DFT results

tetragonal In$_4$CuAg (space group I422) was studied in GGA-PBEsol, where its frequency of the lowest Γ-point optical mode (negative values denote imaginary frequencies) equals 62.65 cm^-1.

vacancy-ordered double perovskite Rb2SnBr6 (space group Fm-3m) (at 4 GPa) was studied in GGA-PBEsol, where its birefringence Δn (n$_e$ − n$_o$) equals 0.000.